Simulation summary

the reaction HiPr-amd* → iPr-amd* + H* on Cu(111), HiPr-amd: N,N'-diisopropylacetamidine, iPr-amd: N,N'-diisopropylacetamidinate
functional: rev-vdW-DF2
remark: not checked against measurements
reaction energy relative to isolated adsorbed species, without coadsorbate interactions: 0.19 eV

Br_Al in Al3Ti(110) (Al-terminated, top-plane site), Br displaced from the lattice site after relaxation
functional: r2SCAN+rVV10 on rescaled rev-vdW-DF2 geometries
remark: the same calculation in rev-vdW-DF2 missed its lab check on pure metals
substitution energy of Br for Al (Br referenced to gas-phase HBr minus ½ H2, Al to solid Al): -0.55 eV
energy of segregation from the corresponding site 5.4 Å deep to this site (negative if favorable): -2.82 eV

β-Si3N4 in P63/m, Ti on Si's site, charge -2, spin 1, about Cs symmetry, nucleus: Si with 4 N at 1.65 to 1.77 Å, 2.82 Å from the atom with the most spin
functional: PBEsol on HSE06 geometries
integrated spin magnetization in the atom's Voronoi volume: 0.036 electrons

melt-quenched amorphous InGaZnO4 (quench rate 3 K/ps), O atom (bonded to 3 In and 1 Ga; 3.85 Å from the defect) at interstitial H (charge +1; as a hydroxyl; nearest metals Ga at 2.3 Å, Ga at 2.4 Å, In at 2.6 Å, Ga at 3.0 Å and Ga at 3.0 Å)
functional: DFT-r2SCAN
remark: not checked against measurements; a learned potential made the glass; without the cell's charged background, about 0.2 eV higher per unit of positive charge; with the core hole its sign may differ
O 1s XPS binding energy shift (initial-state approximation) referenced to the mean of all O sites in the defect-free film: 0.25 eV
defect-induced initial-state shift in the O 1s binding energy of the same atom: 0.03 eV

the reaction Ir(CO)3* → Ir(CO)2* + CO* on Al/Ir-terminated IrAl(110)
functional: optB88-vdW//rev-vdW-DF2
remark: the same calculation in rev-vdW-DF2 missed its lab check
barrier height from the adsorbed reactant to the transition state: 0.11 eV

Al3YN4 in #8, oxygen at an interstitial site, ordered alloy
functional: DFT-HSE06
remark: a lower state may be missing; a further charge may be stable; this method missed its lab check
highest stable charge q: 0.00 e
lowest value of q among the stable charge states: -2 e

diamond cubic silicon, beryllium at an interstitial site, lowest-energy configuration for each charge state
functional: DFT-HSE06
transition level ε(+2/+1) measured from the VBM: 0.39 eV
pressure coefficient of ε(+2/+1) − E_V: 5 meV/GPa
∂(E_CBM − ε(+2/+1))/∂P: -23 meV/GPa

the gas-phase protolysis MoH2Cp2 + N2H4 → MoH(NH2NH)Cp2 + H2
functional: PBE0-D3(BJ)//ωB97X-D3(BJ)
remark: the same calculation in ωB97M-V missed its lab check on activation energies; one step's saddle wasn't found in DFT
ΔH_TS (298 K, singlet, step 1 of 2, vs. separated reactants): 251.9 kJ mol⁻¹

TaC (tantalum monocarbide) in #225, one F atom captured by the Ta monovacancy, F coordinated by 5 Ta and 7 C, host C displaced from the lattice sites
functional: r2SCAN+rVV10 on rescaled r2SCAN geometries
remark: not checked against measurements
interstitial F–vacancy binding energy without zero-point correction (positive = attractive): 2.93 eV
E_b(F–vacancy) for interstitial F (positive = bound, incl. r²SCAN ZPE): 2.95 eV

the aqueous cleavage of the Al-N bond of Al(OH)2(H2O)-NHAl(OH)2(H2O) (a cluster model of AlN) by H2SO4, 3 further explicit waters, etchant at 1 mol/L, its parts already together, a path on which the metal first binds the new group
functional: PBE0-D3(BJ)/SMD//B3LYP-D4
remark: this method missed its lab check; the change with temperature is unreliable; the metal has fewer neighbors than in many solids, so may react far more easily than its film; the metal may hold too few waters; ωB97M-V's barriers on metals are below measured ones; forms with a further bridge, which can be much lower, were left out
log10(k_Eyring/s⁻¹) per bond at 80 °C with 1 mol/L pre-associated etchant: 1.2
log10(k_Eyring/s⁻¹) per bond at 160 °C with 1 mol/L pre-associated etchant: 3.7

CH3C(CH)O adsorbed on the Ru (10-15) facet
functional: RPBE//rev-vdW-DF2
remark: the same calculation in rev-vdW-DF2 missed its lab check
formation energy w.r.t. CH4(g) + H2O(g) + H2(g): 3.36 eV

monoclinic HfO2 in P21/c, interstitial Ti, net spin 0 μB at charge 0 and 1 μB at charge -1
functional: DD-r2SCAN
remark: the spin is unsure; a lower electronic state was found; such values missed their lab check
vertical absorption energy for exciting an electron from the defect at charge -1 to the conduction band: 1.85 eV

gas-phase dissociative ionization e⁻ + AsH2(SMe) → AsH(SMe) + H⁺ + 2 e⁻
functional: PBE0-D3(BJ)//ωB97X-D3(BJ)
remark: not checked against measurements
0 K thermochemical threshold energy: 16.37 eV

layered hexagonal Al0.67Sc0.33N alloyed with B (16.7% of the cation sublattice), flat layers imposed, epitaxially strained to the (0001) plane of the wurtzite phase at +2% biaxial strain, single Al24Sc16B8N48 SQS
functional: r2SCAN+rVV10
mean Bader net atomic charge on aluminum: 2.50 e
mean Bader net atomic charge on scandium: 1.88 e
mean Bader net atomic charge on boron: 2.23 e
mean Bader net atomic charge on nitrogen: -2.25 e

antipolar orthorhombic (Pbca) HfO2 co-doped with 6.25 cat.% In and 6.25 cat.% Nb, zero external stress, random alloy modelled by one Hf28In2Nb2O64 SQS
functional: r2SCAN+rVV10
volume per cation: 32.84 Å3

polar o-ZrO2 with 6.25% of the cations replaced by Gd and 1.56% of the O sites left vacant as compensation, (001) film, equibiaxial strain -2%, one SQS realization, cell contents Zr30Gd2O63
functional: DFT-PBEsol
remark: not checked against measurements
direction-averaged clamped-strain static permittivity: 31.8
out-of-plane static dielectric constant at fixed strain: 44.7
one third of the trace of the optical dielectric tensor: 5.44
static dielectric constant for E ∥ a (long axis), clamped cell: 21.5
κ along b (static, fixed strain): 29.2
clamped static relative permittivity along the polar axis c: 44.7

gaseous SnCl4(PH3), name: tetrachloro(phosphine)tin
functional: ωB97M-V without VV10//ωB97X-D3(BJ)
remark: not checked against measurements
electronic contribution to the mean static polarizability: 18.4 Å3

polar orthorhombic (Pca21) ZrO2 with Al on 3.12% of the cation sites and Ta on 3.12% of the cation sites, σ = 0, Zr30AlTaO64 SQS (one configuration), monodomain, direction 1 = longest axis, direction 3 = +P defined from the fluorite structure
functional: DFT-HSE06
remark: not checked against measurements
C11: 316 GPa
C22: 395 GPa
C33: 396 GPa
C23: 129 GPa
C13: 88 GPa
C12: 119 GPa

the gas-phase reaction Al(CH2CHCH2)(N(CH3)2)2 → AlH(CH2CHCH2)(N(CH3)2) + CH3NCH2
functional: r2SCAN-D4//PBE0-D3(BJ)
remark: the same calculation in ωB97M-V missed its lab check on main-group barriers; the saddle lies below the separated products
activation enthalpy at 298 K (one step): 153.7 kJ mol⁻¹

aqueous Ti-O scission with H3PO4 as the etching species (Ti(OH)3-OTi(OH)3 cluster for TiO2), 3 additional explicit water molecules, 1 M etchant, pathway in which the metal first binds the incoming group
functional: ωB97M-V/C-PCM//B3LYP-D4
remark: this method missed its lab check; the change with temperature is unreliable; rough, as its top isn't a saddle; B3LYP-D4 and ωB97M-V disagree, so the saddle may be misplaced; the metal has fewer neighbors than in many solids, so may react far more easily than its film; the metal may hold too few waters; ωB97M-V's barriers on metals are below measured ones; forms with a further bridge, which can be much lower, were left out
common logarithm of the transition-state theory (TST) rate per bond per second in 1 molar etchant at 80 °C: 4.5
common logarithm of the transition-state theory (TST) rate per bond per second in 1 molar etchant at 160 °C: 6.2

the gas-phase dissociative ionization e⁻ + MgS → Mg + S⁺ + 2 e⁻
functional: r2SCAN-D4//ωB97X-D3(BJ)
remark: not checked against measurements
0 K thermochemical threshold energy: 12.70 eV

zinc-blende BP in F-43m, Ga on B's site, neutral
functional: PBEsol (partly with r2SCAN force constants) + T-matrix
remark: not checked against measurements
ν_res for phonon scattering: 4.5 THz

organosilicate glass (SiCOH) with 25% of its bridges as Si-CH2-Si (Si32C16O48H32 model), one NH3 molecule, at the bottleneck of one simulation cell, centered 1.67 Å from the nearest atom of the unperturbed glass, shortest guest–host contact H···O 2.08 Å
functional: PBE0-D3(BJ) on r2SCAN+rVV10 geometries
remark: not checked against measurements; the glass is a bond-switching model
activation energy for permeation, from the gas phase to the top of the easiest path through the glass: 0.05 eV
E_a for diffusion (highest transition state on the easiest route through the glass vs. the most stable site): 0.48 eV

SiO2 (silicon dioxide) in #152, α-quartz phase, (11-20) biaxial tension with equal in-plane strains, zero out-of-plane normal stress
functional: DFT-r2SCAN
remark: past the first instability in r2SCAN
true stress averaged over the two in-plane directions at ε_biax = 26%: 43.4 GPa
true stress averaged over the two in-plane directions at ε_biax = 26.5%: 43.5 GPa

perovskite polymorph of CaHfO3, (111)-oriented film under 0% biaxial strain, space group P21/c
functional: DFT-PBEsol
remark: not checked against measurements
wavenumber of the lowest-lying optic mode at the Brillouin-zone centre (20-atom cell, no LO–TO splitting): 80 cm^-1
frequency of the highest zone-center optical mode (20 atoms per cell, no LO/TO splitting): 787 cm^-1

amorphous indium gallium zinc oxide with an atomic ratio of In:Ga:Zn = 1:2:1, In atom (bonded to 6 O; 2.62 Å from the defect) at interstitial H (charge -1; as a hydroxyl; nearest metals In at 2.6 Å, Ga at 2.6 Å, In at 2.6 Å, Ga at 2.9 Å and Ga at 3.3 Å)
functional: DFT-r2SCAN
remark: such values missed their lab check, which had only other elements; a learned potential made the glass; metals trap two of the electrons, and in HSE06 such forms are almost never as stable as charge +1; includes a lasting rearrangement of the glass; the sign means little, as η is near 1
indium-115 quadrupolar coupling C_Q: -61 MHz
quadrupolar asymmetry parameter η_Q: 0.98

Ca-doped wurtzite ZnS with Ca on 16.7% of cation sites, no applied stress, one SQS realization with cell contents Zn40Ca8S48, uniformly poled (one domain)
functional: DFT-HSE06
remark: not checked against measurements; functionals disagree widely
33 component of the piezoelectric stress tensor e: 0.61 C/m2

gas-phase dissociative ionization e⁻ + Mo(PhEt)(CO) → Mo(PhEt) + CO⁺ + 2 e⁻, PhEt: ethylbenzene
functional: B2GP-PLYP-D3(BJ)//ωB97X-D3(BJ)
remark: not checked against measurements
0 K thermochemical threshold energy: 16.22 eV

reaction AlH(N(CH3)2)2* → AlH(N(CH3)2)* + N(CH3)2* on Al-terminated RuAl(100)
functional: harmonic transition-state theory on r2SCAN+rVV10//rev-vdW-DF2
remark: the same calculation in rev-vdW-DF2 missed its lab check on barriers
log10 of the rate constant of the forward reaction in s⁻¹ at 200 °C: -2.4
log10 of the rate constant of the forward reaction in s⁻¹ at 300 °C: 0.4
log10 of the rate constant of the forward reaction in s⁻¹ at 400 °C: 2.4
300 °C reverse rate constant per site at unit coverages, log10(k/s⁻¹): 10.3
log10 γ at 300 °C, γ = reaction probability per gas-surface collision: 0.0

clean (0001) face of Al2O3 in the alpha phase, Cl atom (in CH3Cl2Si; bonded to Si) of reacted SiMeCl3 (split into CH3Cl2Si (on Al and O) and Cl (on Al)), coverage 0.73 × 10¹⁴ cm⁻²
functional: PBEsol ΔSCF on r2SCAN+rVV10 geometries
remark: not checked against measurements; other products may be lower
core-level Cl 2p3/2 binding-energy shift (relative to Cl bonded to Si in gaseous SiMeCl3): -1.34 eV

amorphous In-Ga oxide (In:Ga = 2:1), In atom (neighbours O at 2.08, 2.11, 2.14, 2.29 and 2.31 Å; nearest metal In at 3.06 Å; 2.13 Å from the defect) at an O vacancy (charge +1; the missing O was bonded to 4 In; nearest metals In at 1.9 Å, In at 2.1 Å, In at 2.3 Å, In at 2.5 Å and Ga at 3.4 Å)
functional: HSE06 on r2SCAN geometries
remark: a learned potential made the glass; it may ionize in a larger cell; this form is never the stable one in HSE06
N_s↑ − N_s↓ in the atom's PAW sphere: 0.036 electrons
p contribution to the atom's net spin in its projector augmented-wave (PAW) sphere: 0.027 electrons
on-site d spin population (PAW sphere): 0.009 electrons

gaseous NbOBr, name: bromooxoniobium
functional: PBE0-D3(BJ)//ωB97X-D3(BJ)
remark: not checked against measurements
vertical ionisation energy (VIE): 7.98 eV
adiabatic ionization energy: 7.84 eV
electron affinity (vertical): 1.55 eV
EA (adiabatic): 1.73 eV
E(neutral) − E(anion) at the anion's equilibrium geometry: 1.90 eV